Crystal & Symmetry & System & Theory & Remark & Theoretical minimum direct band gap [eV] & measured \\
\hline
GaLu3O6 & Cm & - & HSE06@PBE & - & 4.632 & - \\
Al3As2Sb & Cm & +3% biaxial strain in the (001) plane & LDA+SOC & - & 0.853 & - \\
ordered Si$_{0.125}$Ge$_{0.875}$ & Amm2, orthorhombic & under +2.4% shear between [100] and [010] & GFN1-xTB (tight binding) & doubtful: the gap is so narrow that the bands may be crossed or inverted & 0.050 & - \\
hexagonal La2O3 & P-3m1 & +3% biaxial strain in the (0001) plane & HSE06@PBE & - & 5.821 & La2O3 (C-form, Ia-3): optical gap 5.6 eV (film, onset of strong absorption, UV absorption edge) \\